{"formula": "2H-MoTe2 (P63/mmc) with Br on 1% of the Te sites (2.6×10²⁰ cm⁻³)", "case": "bulk layered crystal, periodic array of neutral dopants, at the undoped r2SCAN+rVV10 lattice, site symmetry m, no spin-orbit coupling", "xc": "r2SCAN on r2SCAN+rVV10 geometries", "remark": "not checked against measurements; another form is close in energy, and other methods may prefer it", "energy of the conduction valley at K relative to the band edge (undoped host) [eV]": 0.138, "change on doping in the energy of the conduction valley at K relative to the band edge [eV]": -0.012, "depth of the valence valley at K below the valence band edge (undoped host) [eV]": 0.071, "change on doping in the depth of the valence valley at K below the valence band edge [eV]": -0.004}
{"formula": "2H-MoS2 (P63/mmc) with Te on 6.25% of the S sites (2.3×10²¹ cm⁻³)", "case": "bulk layered crystal, periodic array of neutral dopants, at the undoped r2SCAN+rVV10 lattice, no spin-orbit coupling", "xc": "HSE06 on r2SCAN+rVV10 geometries", "remark": "not checked against measurements", "energy of the conduction valley at K relative to the band edge (undoped host) [eV]": 0.002, "change on doping in the energy of the conduction valley at K relative to the band edge [eV]": 0.166}